PET-OMat-S (machine-learned potential) predicts that a neutral antimony vacancy (site 1 of 4) in Sb₈Se₃ (C2/m) (Se-rich environment, 44 atoms per supercell) (remark: doubtful: it includes the strain energy of another functional's geometry) has a ΔEf of 0.71 eV. SOGGA11 gives an yttrium-for-palladium substitution in MoSi2-type Ti₂Pd (on 1 of 9 sublattice sites) a density of states within about 0.4 eV of the Fermi energy of 0.979 states/eV per atom. DFT-HSE06 gives a neutral titanium vacancy (6-fold site) in Ti₃C₂As (P6₃/mmc) (vs. pure elements, 48 atoms/cell) (remark: doubtful: it includes the strain energy of another functional's geometry) a ΔEf of 7.55 eV. r²SCAN50 gives Ca₄MnHgO₆ (C2/m) a max. atomic spin moment ms of 4.645 μ_B.